Within r2SCAN, a Si dangling bond (backed by three Si, a model of the Pb1 centre) with added O near the interface of SiO2 on Si(001) (0.7 Å into the Si from interface 2) (remark: one site in one model; the site was built around H, so may be tight; a lower structure may be missing; not checked against measurements) is found to have an energy gain on capture of a free O atom (positive if bound) without change of the charge state -1 of 5.66 eV, a binding energy E_b with respect to a free O atom (E_F at Si mid-gap, E_b > 0 if bound) of 5.35 eV and a binding energy relative to an isolated O atom with the Fermi level at the Si conduction band minimum (positive = bound) of 5.66 eV.